First-principles data

formula & symmetry & method & remark & bulk modulus [GPa] \\
\hline
Ti₄Nb₃MoN₄ & I4mm & SevenNet-l3i5 (machine-learned potential) & doubtful: it relaxed to a cell whose proportions differ from the given one's by over 8% & 190 \\
ordered Hf₀.₅Zr₁.₅Pt & P4mm & HSE06 & - & 150 \\
Y3ScPt4Sb4 & P-43m & PET-OMAD-S (machine-learned potential) & - & 105 \\
lithium metavanadate (LiVO₃) & Cm & PBEsol & - & 46 \\